Simulation summary

Compound, Symmetry, Theory, Heat of formation [eV/atom]
O4PdSe, C2/c, r2SCAN, -0.6
CuNbSe4Ta, P2/m, r²SCAN+rVV10, -0.8